Simulation summary

At the RPBE//rev-vdW-DF2 level, the reaction 3 HfF4(g) + 4 NH3(g) → Hf3N4(s) + 12 HF(g) (remark: this method missed its lab check, putting depositions too far uphill) shows a reaction energy (electronic) of 13.44 eV, a Gibbs free energy change at 200 °C for gaseous reactants and products each at 1 bar of 10.55 eV, a Gibbs free energy change at 300 °C for gaseous reactants and products each at 1 bar of 10.03 eV and a Gibbs free energy change at 400 °C for gaseous reactants and products each at 1 bar of 9.50 eV.
At the LAK on r²SCAN geometries level, an O atom (of a hydroxyl; neighbours Ga at 2.02 Å (which has 6 O), Zn at 2.08 Å (4 O); H at 0.987 Å; 0.99 Å from the defect) at interstitial H (charge +1; as a hydroxyl; nearest metals Zn at 2.3 Å, Ga at 2.5 Å, Ga at 2.6 Å, In at 2.6 Å and In at 2.9 Å) in amorphous In-Ga-Zn oxide (In:Ga:Zn = 2:1:3) (remark: such values missed their lab check; a learned potential made the glass) shows a C_Q(¹⁷O) of -5.22 MHz and an asymmetry parameter of the nuclear quadrupole interaction of 0.48.
At the transition-state theory on HSE06-D3(BJ)//r²SCAN+rVV10 level, the etch step (*Ge)(*GeH)2Ge(OCH3) + H2O(g) → (*Ge)(*GeH)Ge(OCH3)(OH) + *GeH2 (H2O breaking the Ge-Ge chain bond) on Ge(110):H (1 H per top Ge) (cell area 1.36 nm²) (remark: r2SCAN+rVV10 missed its lab check on barriers) shows a log base 10 of the number of barrier crossings per second per open site from the gas at 25 °C and 1 Torr of -29.1, a log base 10 of the number of barrier crossings per second per open site from the gas at 250 °C and 1 Torr of -15.6, a log base 10 of the number of barrier crossings per second per open site from the gas at 600 °C and 1 Torr of -8.2, a log10 of the rate constant in s⁻¹ for reaction from the adsorbed state at 25 °C of -23.2 and a log10 of the rate constant in s⁻¹ for reaction from the adsorbed state at 250 °C of -8.4.
At the HSE06 ΔSCF on r²SCAN+rVV10 geometries level, a Hf atom (bonded to 4 N, and to 2 N of the surface) of intact adsorbed Hf(NMe2)4 on clean AlN(10-10) (adsorption density 0.59 nm⁻²) (remark: its lab check passed, but had no case like this; partly dissociated, with a bond stretched by over 18%; its calibration, in a metal, may not carry over; less sure for a transition metal in a compound) shows a Hf 4f7/2 core ionization energy (relative to the vacuum level of the surface with no adsorbate, calibrated using one experimental peak) of 21.50 eV.